Computed values

bare rutile-type TiO₂(110), recoil ejection of O from the surface, θ = 50° from the outward normal, φ random over open azimuths, highest atom O with 2 O-Ti surface bonds, 1.15 nm² cell, T = 0 K / DFT (r2SCAN) / mean length of its O-Ti bonds to the surface before the kick 1.83 Å / QTAIM charge of the kicked O atom prior to the kick -1.00 e / mean Bader charge ⟨q_Ti⟩ of its bonding partners before the recoil 2.25 e